DFT results

With RPBE, we obtain for cluster of 6 Nb atoms on Cu(111) (adsorbed without reacting with the surface) (remark: the same calculation in r2SCAN+rVV10 missed its lab check; a larger cell may hold a lower, longer shape) an energy of the heaped or upright form less the flat-lying form of 0.31 eV.